ZrSSe/HfSe2 heterobilayer (top/bottom) in AbC/AcB stacking, upper layer Se-Zr-S bottom to top, atomic planes listed from the bottom, A/B/C for anions, layers strained to share one in-plane unit cell by optB86b-vdW (remark: not checked against measurements) -> valence band maximum relative to the vacuum above -5.514 eV, conduction band minimum relative to the vacuum above -5.289 eV
B4C (Cm), Pd in an interstitial position (Pd_i) by r²SCAN with HSE06 band edges (remark: a lower state may be missing; less sure for a partly filled d or f shell; the host's gap may be too narrow) -> transition level above valence band (+1/0) 0.85 eV, transition level below conduction band (+1/0) 2.95 eV, transition level above valence band (0/-2) 3.36 eV, transition level below conduction band (0/-2) 0.44 eV
beta-Ga2O3 (C2/m), Mo incorporated on the Ga sublattice (Mo_Ga), tetrahedrally coordinated Ga site, q = +1, 2 unpaired spins, no phonon–free-carrier scattering, defect density 1×10^20 cm^-3, orientationally averaged by r²SCAN + T-matrix and Boltzmann transport (remark: this method missed its lab check on dopants that give free carriers; leaves out scattering by the defect's spin or reorientation) -> lattice thermal conductivity at 300 K (with only the defect's mass change) 18.4 W/(m K)
amorphous Ga-Zn-O with Ga:Zn = 5:1, Ga atom (bonded to 5 O; 3.31 Å from the defect) at an O vacancy holding one H (charge +1; as H on metal; the missing O was bonded to 3 Ga; nearest metals Ga at 1.7 Å, Ga at 2.3 Å, Ga at 2.5 Å, Ga at 2.9 Å and Ga at 3.3 Å) by DFT (r2SCAN) (remark: such values missed their lab check; a learned potential made the glass) -> quadrupole coupling C_Q of ⁷¹Ga 14.5 MHz, field-gradient asymmetry η 0.30
bond-breaking step CH3OH* → CH2OH* + hydrogen adatom on ruthenium (0001) with a preadsorbed CH2CHCHCH2 density of 2.0 nm⁻², lateral cell area: 1.02 nm² by optB88-vdW//rev-vdW-DF2 (remark: the same calculation in rev-vdW-DF2 missed its lab check on clean surfaces' barriers) -> activation barrier from the adsorbed reactant 0.77 eV, reverse activation barrier from the separately adsorbed products 0.89 eV
alpha-Ge, Os on a lattice site (Os_Ge), most stable configuration of each charge state by DD-r²SCAN -> isotropic principal value of the elastic dipole (positive if it expands the crystal) (charge 0) -1.4 eV
4H-SiC, N-S pair (N_i–S_C), most stable configuration of each charge state by DFT (r2SCAN) (remark: not checked against measurements) -> transition level above valence band (+1/-1) 2.40 eV, pressure coefficient of the transition level's height above the valence band (+1/-1) 5 meV/GPa, pressure coefficient of the transition level's depth below the conduction band (+1/-1) -2 meV/GPa
Si0.5Ge0.5(100) passivated with OH on the Si end and H on the Ge end of every dimer, switching sides from one dimer to the next in the row, surface O atom (bonded to H, and to Al of the adsorbate; accepting an H bond from O; 1.0 Å above the adsorbate-free surface's top heavy atom) beside reacted AlMe2(OiPr) (turned into C5H14AlO2 (with OH from the slab, on Si)), surface coverage 0.82 nm⁻² by r²SCAN ΔSCF on r²SCAN+rVV10 geometries (remark: its lab check passed, but had no case like this; one random arrangement of the alloy; other products may be lower) -> core-level O 1s binding energy (from the vacuum level of the adsorbate-free surface, calibrated to one measured line) 535.65 eV